First-principles data

an isolated pair of neutral Fe and Mo atoms (lowest electronic state found, classical scattering by the repulsive part of the potential, by centre-of-mass energy) was studied in scalar-relativistic LDA (remark: not checked against measurements), where its momentum-transfer cross section (at 100 eV) equals 3.49 Å², its momentum-transfer cross section (at 300 eV) equals 2.31 Å², its momentum-transfer cross section (at 1000 eV) equals 1.35 Å² and its momentum-transfer cross section (at 3000 eV) equals 0.713 Å².
an isolated pair of neutral Kr and Cd atoms (lowest electronic state found, classical scattering by the repulsive part of the potential, by centre-of-mass energy) was studied in scalar-relativistic LDA (remark: not checked against measurements), where its momentum-transfer cross section (at 100 eV) equals 4.88 Å², its momentum-transfer cross section (at 300 eV) equals 3.08 Å², its momentum-transfer cross section (at 1000 eV) equals 1.74 Å² and its momentum-transfer cross section (at 3000 eV) equals 0.904 Å².
a neutral O atom interacting with a neutral Ru atom in vacuum (lowest state found, classical two-body scattering using the repulsive portion of V(R), COM collision energy) was studied in scalar-relativistic PBE0 (remark: not checked against measurements), where its momentum-transfer cross section (at 100 eV) equals 2.44 Å², its momentum-transfer cross section (at 300 eV) equals 1.54 Å², its momentum-transfer cross section (at 1000 eV) equals 0.808 Å² and its momentum-transfer cross section (at 3000 eV) equals 0.368 Å².
Within scalar-relativistic ωB97M-V, an isolated pair of neutral Pd and Au atoms (lowest electronic state found, classical scattering by the repulsive part of the potential, by centre-of-mass energy) (remark: not checked against measurements) is found to have a momentum-transfer cross section (at 100 eV) of 5.48 Å², a momentum-transfer cross section (at 300 eV) of 3.57 Å², a momentum-transfer cross section (at 1000 eV) of 2.08 Å² and a momentum-transfer cross section (at 3000 eV) of 1.18 Å².
a neutral Br atom interacting with a neutral Pd atom in vacuum (lowest state found, classical two-body scattering using the repulsive portion of V(R), COM collision energy) was studied in scalar-relativistic r2SCAN (remark: not checked against measurements), where its momentum-transfer cross section (at 100 eV) equals 4.51 Å², its momentum-transfer cross section (at 300 eV) equals 2.95 Å², its momentum-transfer cross section (at 1000 eV) equals 1.65 Å² and its momentum-transfer cross section (at 3000 eV) equals 0.863 Å².
a neutral Li atom interacting with a neutral Kr atom in vacuum (lowest state found, classical two-body scattering using the repulsive portion of V(R), COM collision energy) was studied in scalar-relativistic ωB97M-V (remark: not checked against measurements), where its momentum-transfer cross section (at 100 eV) equals 2.06 Å², its momentum-transfer cross section (at 300 eV) equals 0.991 Å², its momentum-transfer cross section (at 1000 eV) equals 0.395 Å² and its momentum-transfer cross section (at 3000 eV) equals 0.143 Å².
a neutral Ag atom interacting with a neutral Pb atom in vacuum (lowest state found, classical two-body scattering using the repulsive portion of V(R), COM collision energy) was studied in scalar-relativistic r2SCAN (remark: not checked against measurements), where its momentum-transfer cross section (at 100 eV) equals 5.80 Å², its momentum-transfer cross section (at 300 eV) equals 3.84 Å², its momentum-transfer cross section (at 1000 eV) equals 2.21 Å² and its momentum-transfer cross section (at 3000 eV) equals 1.24 Å².
Within scalar-relativistic ωB97M-V, a neutral Ag atom interacting with a neutral Os atom in vacuum (lowest state found, classical two-body scattering using the repulsive portion of V(R), COM collision energy) (remark: not checked against measurements) is found to have a momentum-transfer cross section (at 100 eV) of 5.21 Å², a momentum-transfer cross section (at 300 eV) of 3.43 Å², a momentum-transfer cross section (at 1000 eV) of 2.03 Å² and a momentum-transfer cross section (at 3000 eV) of 1.15 Å².
an isolated pair of neutral Sr and Ru atoms (lowest electronic state found, classical scattering by the repulsive part of the potential, by centre-of-mass energy) was studied in scalar-relativistic r2SCAN (remark: not checked against measurements), where its momentum-transfer cross section (at 100 eV) equals 4.53 Å², its momentum-transfer cross section (at 300 eV) equals 3.00 Å², its momentum-transfer cross section (at 1000 eV) equals 1.70 Å² and its momentum-transfer cross section (at 3000 eV) equals 0.888 Å².
a neutral Mg atom interacting with a neutral Br atom in vacuum (lowest state found, classical two-body scattering using the repulsive portion of V(R), COM collision energy) was studied in scalar-relativistic Hartree-Fock (remark: not checked against measurements; the basis may hold a barely bound electron too tightly), where its momentum-transfer cross section (at 300 eV) equals 1.89 Å², its momentum-transfer cross section (at 1000 eV) equals 0.936 Å² and its momentum-transfer cross section (at 3000 eV) equals 0.424 Å².
Within scalar-relativistic ωB97M-V, an isolated pair of neutral C and Mn atoms (lowest electronic state found, classical scattering by the repulsive part of the potential, by centre-of-mass energy) (remark: not checked against measurements) is found to have a momentum-transfer cross section (at 100 eV) of 1.81 Å², a momentum-transfer cross section (at 300 eV) of 1.07 Å², a momentum-transfer cross section (at 1000 eV) of 0.486 Å² and a momentum-transfer cross section (at 3000 eV) of 0.197 Å².
a neutral H atom interacting with a neutral Hg atom in vacuum (lowest state found, classical two-body scattering using the repulsive portion of V(R), COM collision energy) was studied in scalar-relativistic ωB97M-V (remark: not checked against measurements), where its momentum-transfer cross section (at 100 eV) equals 1.23 Å², its momentum-transfer cross section (at 300 eV) equals 0.613 Å², its momentum-transfer cross section (at 1000 eV) equals 0.239 Å² and its momentum-transfer cross section (at 3000 eV) equals 0.0878 Å².
Within scalar-relativistic LDA, an isolated pair of neutral Rh and Ir atoms (lowest electronic state found, classical scattering by the repulsive part of the potential, by centre-of-mass energy) (remark: not checked against measurements) is found to have a momentum-transfer cross section (at 100 eV) of 4.83 Å², a momentum-transfer cross section (at 300 eV) of 3.32 Å², a momentum-transfer cross section (at 1000 eV) of 2.00 Å² and a momentum-transfer cross section (at 3000 eV) of 1.14 Å².
a neutral Co atom interacting with a neutral Se atom in vacuum (lowest state found, classical two-body scattering using the repulsive portion of V(R), COM collision energy) was studied in scalar-relativistic MP2 (remark: not checked against measurements; less sure, as one determinant describes the pair poorly), where its momentum-transfer cross section (at 100 eV) equals 3.57 Å².
a neutral C atom interacting with a neutral Tl atom in vacuum (lowest state found, classical two-body scattering using the repulsive portion of V(R), COM collision energy) was studied in scalar-relativistic ωB97M-V (remark: not checked against measurements), where its momentum-transfer cross section (at 100 eV) equals 2.93 Å², its momentum-transfer cross section (at 300 eV) equals 1.73 Å², its momentum-transfer cross section (at 1000 eV) equals 0.870 Å² and its momentum-transfer cross section (at 3000 eV) equals 0.403 Å².
a neutral Ar atom interacting with a neutral Ba atom in vacuum (lowest state found, classical two-body scattering using the repulsive portion of V(R), COM collision energy) was studied in scalar-relativistic ωB97M-V (remark: not checked against measurements), where its momentum-transfer cross section (at 100 eV) equals 5.20 Å², its momentum-transfer cross section (at 300 eV) equals 3.00 Å², its momentum-transfer cross section (at 1000 eV) equals 1.44 Å² and its momentum-transfer cross section (at 3000 eV) equals 0.703 Å².
an isolated pair of neutral V and Au atoms (lowest electronic state found, classical scattering by the repulsive part of the potential, by centre-of-mass energy) was studied in scalar-relativistic r2SCAN (remark: not checked against measurements), where its momentum-transfer cross section (at 100 eV) equals 4.32 Å², its momentum-transfer cross section (at 300 eV) equals 2.77 Å², its momentum-transfer cross section (at 1000 eV) equals 1.58 Å² and its momentum-transfer cross section (at 3000 eV) equals 0.857 Å².
Within scalar-relativistic ωB97M-V, a neutral Mn atom interacting with a neutral Mo atom in vacuum (lowest state found, classical two-body scattering using the repulsive portion of V(R), COM collision energy) (remark: not checked against measurements) is found to have a momentum-transfer cross section (at 100 eV) of 3.50 Å², a momentum-transfer cross section (at 300 eV) of 2.31 Å², a momentum-transfer cross section (at 1000 eV) of 1.34 Å² and a momentum-transfer cross section (at 3000 eV) of 0.704 Å².
a neutral Ba atom interacting with a neutral Pb atom in vacuum (lowest state found, classical two-body scattering using the repulsive portion of V(R), COM collision energy) was studied in scalar-relativistic PBE0 (remark: not checked against measurements), where its momentum-transfer cross section (at 100 eV) equals 6.50 Å², its momentum-transfer cross section (at 300 eV) equals 4.14 Å², its momentum-transfer cross section (at 1000 eV) equals 2.38 Å² and its momentum-transfer cross section (at 3000 eV) equals 1.33 Å².
a neutral B atom interacting with a neutral Re atom in vacuum (lowest state found, classical two-body scattering using the repulsive portion of V(R), COM collision energy) was studied in scalar-relativistic CCSD(T) (remark: not checked against measurements), where its momentum-transfer cross section (at 100 eV) equals 2.53 Å², its momentum-transfer cross section (at 300 eV) equals 1.48 Å², its momentum-transfer cross section (at 1000 eV) equals 0.716 Å² and its momentum-transfer cross section (at 3000 eV) equals 0.327 Å².
Within scalar-relativistic LDA, a neutral Se atom interacting with a neutral Y atom in vacuum (lowest state found, classical two-body scattering using the repulsive portion of V(R), COM collision energy) (remark: not checked against measurements) is found to have a momentum-transfer cross section (at 100 eV) of 4.64 Å², a momentum-transfer cross section (at 300 eV) of 2.83 Å², a momentum-transfer cross section (at 1000 eV) of 1.49 Å² and a momentum-transfer cross section (at 3000 eV) of 0.792 Å².
Within scalar-relativistic r2SCAN, an isolated pair of neutral Si and Os atoms (lowest electronic state found, classical scattering by the repulsive part of the potential, by centre-of-mass energy) (remark: not checked against measurements) is found to have a momentum-transfer cross section (at 100 eV) of 3.87 Å², a momentum-transfer cross section (at 300 eV) of 2.42 Å², a momentum-transfer cross section (at 1000 eV) of 1.28 Å² and a momentum-transfer cross section (at 3000 eV) of 0.649 Å².
a neutral Rh atom interacting with a neutral Pd atom in vacuum (lowest state found, classical two-body scattering using the repulsive portion of V(R), COM collision energy) was studied in scalar-relativistic LDA (remark: not checked against measurements), where its momentum-transfer cross section (at 100 eV) equals 4.69 Å², its momentum-transfer cross section (at 300 eV) equals 3.08 Å², its momentum-transfer cross section (at 1000 eV) equals 1.81 Å² and its momentum-transfer cross section (at 3000 eV) equals 1.00 Å².
a neutral H atom interacting with a neutral Pt atom in vacuum (lowest state found, classical two-body scattering using the repulsive portion of V(R), COM collision energy) was studied in scalar-relativistic PBE0 (remark: not checked against measurements), where its momentum-transfer cross section (at 100 eV) equals 1.16 Å², its momentum-transfer cross section (at 300 eV) equals 0.593 Å², its momentum-transfer cross section (at 1000 eV) equals 0.233 Å² and its momentum-transfer cross section (at 3000 eV) equals 0.0860 Å².
Within scalar-relativistic ωB97M-V, an isolated pair of neutral Mg and Zn atoms (lowest electronic state found, classical scattering by the repulsive part of the potential, by centre-of-mass energy) (remark: not checked against measurements) is found to have a momentum-transfer cross section (at 100 eV) of 2.91 Å², a momentum-transfer cross section (at 300 eV) of 1.71 Å², a momentum-transfer cross section (at 1000 eV) of 0.822 Å² and a momentum-transfer cross section (at 3000 eV) of 0.377 Å².
Within scalar-relativistic LDA, an isolated pair of neutral S and Ag atoms (lowest electronic state found, classical scattering by the repulsive part of the potential, by centre-of-mass energy) (remark: not checked against measurements) is found to have a momentum-transfer cross section (at 100 eV) of 3.70 Å², a momentum-transfer cross section (at 300 eV) of 2.33 Å², a momentum-transfer cross section (at 1000 eV) of 1.24 Å² and a momentum-transfer cross section (at 3000 eV) of 0.603 Å².
Within scalar-relativistic r2SCAN, a neutral Zr atom interacting with a neutral I atom in vacuum (lowest state found, classical two-body scattering using the repulsive portion of V(R), COM collision energy) (remark: not checked against measurements) is found to have a momentum-transfer cross section (at 100 eV) of 5.80 Å², a momentum-transfer cross section (at 300 eV) of 3.56 Å², a momentum-transfer cross section (at 1000 eV) of 1.91 Å² and a momentum-transfer cross section (at 3000 eV) of 1.02 Å².
a neutral Ba atom interacting with a neutral Hf atom in vacuum (lowest state found, classical two-body scattering using the repulsive portion of V(R), COM collision energy) was studied in scalar-relativistic PBE0 (remark: not checked against measurements), where its momentum-transfer cross section (at 100 eV) equals 5.85 Å², its momentum-transfer cross section (at 300 eV) equals 3.74 Å², its momentum-transfer cross section (at 1000 eV) equals 2.13 Å² and its momentum-transfer cross section (at 3000 eV) equals 1.20 Å².
an isolated pair of neutral O and Bi atoms (lowest electronic state found, classical scattering by the repulsive part of the potential, by centre-of-mass energy) was studied in scalar-relativistic Hartree-Fock (remark: not checked against measurements), where its momentum-transfer cross section (at 100 eV) equals 3.48 Å², its momentum-transfer cross section (at 300 eV) equals 2.08 Å², its momentum-transfer cross section (at 1000 eV) equals 1.05 Å² and its momentum-transfer cross section (at 3000 eV) equals 0.504 Å².
Within scalar-relativistic r2SCAN, an isolated pair of neutral Mg and Nb atoms (lowest electronic state found, classical scattering by the repulsive part of the potential, by centre-of-mass energy) (remark: not checked against measurements) is found to have a momentum-transfer cross section (at 100 eV) of 3.71 Å², a momentum-transfer cross section (at 300 eV) of 2.06 Å², a momentum-transfer cross section (at 1000 eV) of 0.998 Å² and a momentum-transfer cross section (at 3000 eV) of 0.468 Å².
Within scalar-relativistic Hartree-Fock, a neutral Cl atom interacting with a neutral Tc atom in vacuum (lowest state found, classical two-body scattering using the repulsive portion of V(R), COM collision energy) (remark: not checked against measurements) is found to have a momentum-transfer cross section (at 100 eV) of 3.94 Å², a momentum-transfer cross section (at 300 eV) of 2.41 Å², a momentum-transfer cross section (at 1000 eV) of 1.23 Å² and a momentum-transfer cross section (at 3000 eV) of 0.595 Å².
an isolated pair of neutral Sc and Kr atoms (lowest electronic state found, classical scattering by the repulsive part of the potential, by centre-of-mass energy) was studied in scalar-relativistic MP2 (remark: not checked against measurements), where its momentum-transfer cross section (at 100 eV) equals 4.35 Å², its momentum-transfer cross section (at 300 eV) equals 2.52 Å² and its momentum-transfer cross section (at 1000 eV) equals 1.23 Å².